Computed values

When the reaction O-H* + HfCp2Cl2 → O-Hf(C5H5)2Cl* + HCl (HfCp2Cl2 = dichlorobis(cyclopentadienyl)hafnium) at a full inhibitor layer of (dimethylamino)trimethylsilane (bound by SiMe3(NMe2) + H* → SiC3H9* + C2H7N; 2.8 per nm²) on amorphous SiO2 film surface with an areal OH density of 4.1/nm² (1.45 nm² cell, gas at 10 Pa) is calculated with transition-state theory on optB88-vdW//r2SCAN+rVV10 (remark: not checked against measurements; a higher saddle may lie on the way; one patch of a glass that a learned potential made; the slab has a lower form; with estimated vibrations), the log10 k_fwd (k_fwd in s⁻¹, adsorbed reactant) at 250 °C is -19.4.